DFT results

crystal; system; functional; remark; activation energy for reaction out of the adsorbed state from the Arrhenius equation at 400 °C [eV]; log10 of the rate constant from the adsorbed state in s⁻¹ at 400 °C; log10 of the back-reaction rate constant in s⁻¹ at 400 °C; k_B T² d ln k_des/dT for the gaseous product at 400 °C [eV]; log10 of the desorption rate constant of the gaseous product in s⁻¹ at 400 °C; log10 of the reactive uptake coefficient at 400 °C
non-crystalline SiO2 with 4.1 surface OH groups per square nanometer; "reaction O-H* + MoO2Cl2 → O-MoO2Cl* + HCl at a full inhibitor layer of acetylacetone (enol) (bound by Hacac → C5H7O2* + H*; 0.7 per nm²), cell footprint 1.45 nm², gas pressure set to 10 Pa"; transition-state theory on HSE06-D3(BJ)//r2SCAN+rVV10; "not checked against measurements; one patch of a glass that a learned potential made; the slab has a lower form; with estimated vibrations"; 0.77; 6.6; 8.9; 0.41; 12.0; -2.9